MoPt2-type VPt2 (Immm) (-0.75% biaxial strain in the (010) plane) was studied in HSEsol, where its lowest q = 0 optical phonon frequency ν_opt (minus sign if imaginary) equals 114.7 cm⁻¹. Within PET-OMat-S (machine-learned potential), CdAg2TiS4 (I-4) is found to have a lowest q = 0 optical phonon frequency ν_opt (minus sign if imaginary) of 33.83 cm⁻¹. Within BEEF-vdW, 3C-BaOsO3 (at 12 GPa) is found to have a lowest q = 0 optical phonon frequency ν_opt (minus sign if imaginary) of 132.1 cm⁻¹. CsAcF4 (P4/mmm) (+1% uniaxial strain along [001]) was studied in r2SCAN, where its lowest q = 0 optical phonon frequency ν_opt (minus sign if imaginary) equals 61.43 cm⁻¹, its relative permittivity ε_r (electronic contribution, averaged over directions) equals 2.261, its orientationally averaged refractive index in the long-wavelength limit equals 1.504 and its refractive index difference n_e − n_o equals -0.010. SrAg4Sb2 (R-3m) (+3% uniaxial strain along [11-20], other dimensions held) was studied in r2SCAN, where its lowest q = 0 optical phonon frequency ν_opt (minus sign if imaginary) equals 24.33 cm⁻¹. Within PBEsol, C15 ZrCr2 (Fd-3m) is found to have a lowest q = 0 optical phonon frequency ν_opt (minus sign if imaginary) of 189.5 cm⁻¹. Sr4PbTeSe4 (I4/m) was studied in r2SCAN, where its lowest q = 0 optical phonon frequency ν_opt (minus sign if imaginary) equals 43.57 cm⁻¹, its relative permittivity ε_r (electronic contribution, averaged over directions) equals 6.517, its orientationally averaged refractive index in the long-wavelength limit equals 2.553 and its refractive index difference n_e − n_o equals 0.454. Within r2SCAN, Cs4TlI4Cl (I4) (+0.8% uniaxial strain along [100]) is found to have a lowest q = 0 optical phonon frequency ν_opt (minus sign if imaginary) of 23.22 cm⁻¹. LiMoOsAl (F-43m) (+2.4% biaxial strain in the (001) plane, other dimensions held) was studied in r2SCAN, where its lowest q = 0 optical phonon frequency ν_opt (minus sign if imaginary) equals 158.7 cm⁻¹. Within PET-OMat-S (machine-learned potential), Sr2CuIrIn4 (Amm2) is found to have a lowest q = 0 optical phonon frequency ν_opt (minus sign if imaginary) of 62.13 cm⁻¹. RbClF2 (R-3m) was studied in SevenNet-l3i5 (machine-learned potential) (remark: doubtful: it relaxed to a cell whose proportions differ from the given one's by over 8%), where its lowest q = 0 optical phonon frequency ν_opt (minus sign if imaginary) equals 47.89 cm⁻¹. Within MACE-MPA-0 (machine-learned potential), L12 CrPd3 (remark: not the ground state) is found to have a lowest q = 0 optical phonon frequency ν_opt (minus sign if imaginary) of 124.2 cm⁻¹.